Calculated properties

At the DD-RSH-CAM level, crocoite (lead chromate) shows a calculated E_g (DD-RSH-CAM) of 3.59 eV. Experimentally, it has a band gap of 2.3 eV.